Computed values

Mo3Si (Pm-3n, no. 223), one S atom captured by the Si monovacancy, S next to 12 Mo, including the vacancy's formation, S taken from S2 gas, removed Si referred to the pure element by r²SCAN+rVV10 on rescaled r²SCAN geometries (remark: not checked against measurements) -> energy of solution ΔE_sol (ZPE not included) 1.74 eV, impurity solution energy after r2SCAN zero-point correction 1.75 eV
Pd2Si (P-62m, no. 189), zirconium replacing silicon, the lowest of the inequivalent sites by optB86b-vdW on r²SCAN geometries (remark: not checked against measurements) -> Zr impurity formation energy, referenced to bulk Zr and bulk Si 0.50 eV
NbB2 (P6/mmm, no. 191), palladium replacing niobium by RPBE on r²SCAN geometries (remark: not checked against measurements) -> Pd impurity formation energy, referenced to bulk Pd and bulk Nb 2.86 eV
Mo2C (Pbcn, no. 60), potassium replacing molybdenum by r2SCAN (remark: not checked against measurements) -> K impurity formation energy, referenced to bulk K and bulk Mo 5.74 eV